- Zn2PtCa [P4/mmm, #123]: BLYP ΔHf -0.5 eV/atom